{"compound": "dehydrated a-SiO2 surface carrying free OH groups (1.4 per nm²) alongside strained, exposed Si atoms", "system": "C atom (bonded to 3 H and C) of intact adsorbed BuOH, surface concentration Γ = 0.69 nm⁻²", "method": "HSE06 ΔSCF on r2SCAN+rVV10 geometries", "remark": "not checked against measurements; one small patch, and a learned potential made the glass; the surface is metastable, as it has a lower form", "core-level C 1s binding-energy shift (relative to C bonded to 3 H and C in gaseous BuOH) [eV]": 0.13}
{"compound": "free-standing HfO2 slab (parent phase: polar orthorhombic Pca21, orientation: (010), cation layers: 6)", "system": "clean (1×2) slab, [001] polar axis", "method": "PBEsol on r2SCAN+rVV10 geometries", "remark": "not checked against measurements", "surface energy (mean of both faces) [J m-2]": 1.9, "energy with respect to the bulk monoclinic (P21/c) phase [meV per cation]": 584.4, "energy of the parent bulk crystal relative to the bulk monoclinic (P21/c) phase [meV per cation]": 60.0, "unsigned vacuum potential jump ΔV_vac between opposite faces [eV]": 0.00}
{"compound": "clean Ru(0001)", "system": "surface Ru atom (bonded to 9 Ru, and to Cl and Mo of the adsorbate; 0.1 Å above the adsorbate-free surface's top heavy atom) beside the adsorbed product of the step MoO2Cl2 → MoOCl2* + O*, surface concentration Γ = 0.99 nm⁻²", "method": "PBEsol ΔSCF on r2SCAN+rVV10 geometries", "remark": "its lab check passed, but had no case like this; the product may have lower forms", "Ru 3d5/2 BE (vs. E_F, one-point calibration to experiment) [eV]": 279.84, "Ru 3d5/2 BE shift from the substrate signal [eV]": -0.15}
{"compound": "free-standing ZrO2 slab (parent phase: polar orthorhombic Pca21, orientation: (001), cation layers: 6)", "system": "polar axis c, 1×2 cell, with 2 × (OH⁻ added on the positive face and H⁺ added on the negative face), doped with 2 N for O and 1 O vacancy per 53 Å² cell, dopants in the outermost cation layer at the polarization's negative face", "method": "LDA on r2SCAN+rVV10 geometries", "remark": "the same calculation in r2SCAN+rVV10 missed its lab check; the doped film is only metastable with the dopants in the middle", "energy change on dopant segregation from the middle of the slab (negative if energetically preferred) [eV per N]": -1.058}
{"compound": "amorphous Al2O3 with 7.2 OH per 100 Å² of surface", "system": "reaction [C2H5O]* + HfCl4 → Cl* + [C2H5O]HfCl3 at a full inhibitor layer of ethanol (bound by EtOH + OH* → C2H5O* + H2O; 5.4 per nm²), less one molecule per cell,, cell footprint 1.11 nm², gas pressure set to 10 Pa", "method": "transition-state theory on ωB97M-V//r2SCAN+rVV10", "remark": "not checked against measurements; from a constrained structure, not a true saddle; one patch of a glass that a learned potential made; the products lie above the transition state; the slab has a lower form; with estimated vibrations", "common logarithm of the net per-site reaction rate in s⁻¹ at 150 °C, competition from other reactions ignored": -2.5, "common logarithm of the net per-site reaction rate in s⁻¹ at 250 °C, competition from other reactions ignored": 1.6, "common logarithm of the net per-site reaction rate in s⁻¹ at 350 °C, competition from other reactions ignored": 3.5}
{"compound": "clean W(110)", "system": "reaction [C5H4N]* + HfCl4 → Cl* + [C5H4N]HfCl3* at a full inhibitor layer of pyridine (bound by pyridine → C5H4N* + ½ H2; 4.7 per nm²), cell footprint 1.48 nm², gas pressure set to 10 Pa", "method": "transition-state theory on optB88-vdW//r2SCAN+rVV10", "remark": "not checked against measurements; a higher saddle may lie on the way; with estimated vibrations", "log k (base 10, k in s⁻¹) for the surface reaction from the adsorbed state at 250 °C": -2.1}
{"compound": "low-density a-InGaZnO4 model with ρ = 5.53 g·cm⁻³", "system": "In atom (bonded to 5 O; 3.54 Å from the defect) at an O vacancy holding one H (charge -1; as H on metal; the missing O was bonded to 1 In and 2 Ga; nearest metals Ga at 1.6 Å, In at 2.1 Å, Ga at 2.5 Å, Zn at 3.4 Å and In at 3.5 Å)", "method": "HSE06 on r2SCAN geometries", "remark": "such values missed their lab check, which had only other elements; a learned potential made the glass; metals trap two of the electrons, and in HSE06 such forms are almost never as stable as charge +1; includes a lasting rearrangement of the glass", "quadrupole coupling constant C_Q of ¹¹⁵In [MHz]": -149}
{"compound": "antiparallel bilayer of BN in Ab Cb stacking", "system": "stacking notation starts at the bottom, capitals mark anions", "method": "optB86b-vdW", "remark": "not checked against measurements", "VBM relative to the vacuum level above [eV]": -5.983, "conduction band minimum relative to the top vacuum level [eV]": -1.884}
{"compound": "Al3O3N in non-crystalline form", "system": "one He atom, lowest-energy interstitial site of one cell, centre 2.18 Å from the nearest pristine host atom, shortest contact with the host He···Al 2.20 Å", "method": "r2SCAN on r2SCAN+rVV10 geometries", "remark": "not checked against measurements; a learned potential made the glass", "insertion energy (from the gas phase, negative when bound) [eV]": 0.40}
{"compound": "gas-phase reaction VCl → V + Cl", "method": "PBE0-D3(BJ)", "remark": "a ground state's spin is unsure", "BDE at 298 K [kJ/mol]": 457.5, "ΔS_rxn at 298 K and 1 bar [J/(mol K)]": 92}
{"compound": "benzotriazole adsorbed on bare anatase TiO2(101)", "system": "not dissociated, surface concentration 0.86E14 cm-2", "method": "r2SCAN+rVV10", "net QTAIM charge of the adsorbate [e]": 0.05, "vacuum level shift upon adsorption [eV]": -0.84}
{"compound": "Pd3Te2", "space_group": "Cmcm", "system": "at the r2SCAN equilibrium geometry, lattice constants ordered a < c < b", "method": "PBEsol + Boltzmann transport with a constant relaxation time", "remark": "the same calculation in r2SCAN missed its lab check on Hall coefficients for a constant mean free path; a component's sign depends on the scattering that is assumed; so anisotropic that a polycrystal's value can lie far from the mean", "ordinary low-field Hall coefficient R_H for B ∥ a at 295 K (negative for electrons) [×10⁻¹⁰ m³/C]": 1.50, "initial slope dρ_H/dB of the ordinary Hall resistivity for B ∥ b at 295 K (negative if electron-like) [×10⁻¹⁰ m³/C]": -0.254, "low-field ordinary R_H (295 K, H ∥ c) [×10⁻¹⁰ m³/C]": 1.51, "orientation-averaged normal Hall coefficient at 295 K (low field, negative for n-type conduction) [×10⁻¹⁰ m³/C]": 0.918}
{"compound": "otherwise H-covered 4H-SiC(0001)", "system": "reaction GeH4(g) → GeH3* + H* (dissociative adsorption) at two neighbouring top atoms (bare Si and bare Si), periodic surface cell, 0.98 nm²", "method": "r2SCAN+rVV10", "remark": "this method missed its lab check on barriers; a higher saddle may lie on the way; a spin crossing wasn't calculated; no saddle was found", "ΔE‡ (from the start of the path) [eV]": 0.00}
{"compound": "bare RuAl(110)", "system": "C atom (in CH3; bonded to 3 H, and to 2 Ru of the surface) of reacted GaMe3 (split into CH3Ga (on Ru), CH3 (on Ru) and CH3 (on Al and Ru)), coverage 1.00 per nm²", "method": "r2SCAN ΔSCF on r2SCAN+rVV10 geometries", "remark": "not checked against measurements; other products may be lower", "C 1s core-level shift relative to C bonded to 3 H and Ga in gas-phase GaMe3, with the work function of the adsorbate-free surface added [eV]": -0.95, "initial-state part of the C 1s shift (relative to C bonded to 3 H and Ga in gaseous GaMe3, after adding the adsorbate-free surface's work function) [eV]": 2.09, "final-state (screening) part of the C 1s shift (relative to C bonded to 3 H and Ga in gaseous GaMe3, after adding the adsorbate-free surface's work function) [eV]": -3.04}
{"compound": "AlH(CH3) adsorbed on Al-terminated θ-CuAl2(001) precovered with 2.2 hfac per nm²", "system": "1.83 nm² cell, hfac: hexafluoroacetylacetonate", "method": "optB88-vdW//rev-vdW-DF2", "remark": "the same calculation in rev-vdW-DF2 missed its lab check on clean surfaces; the layer rearranges into a lower form than its reference; the search may have missed a lower arrangement of the layer", "reaction energy for formation from Al(s) and CH4(g) [eV]": -0.48}
{"compound": "the reaction CH2CH* → CH2C* + H* on Ni(111)", "method": "harmonic transition-state theory on optB88-vdW//rev-vdW-DF2", "remark": "the same calculation in rev-vdW-DF2 missed its lab check on barriers", "log10 k_fwd (s⁻¹) at 200 °C": 10.5, "log10 k_fwd (s⁻¹) at 300 °C": 11.0, "log10 k_fwd (s⁻¹) at 400 °C": 11.3, "log10 of the reverse rate constant in s⁻¹ at 300 °C, per site at unit coverages": 7.5}